MgAl2Te4 [I-4] / PBEsol+D3(BJ) / hole conductivity effective mass (directional harmonic mean) 0.386 mₑ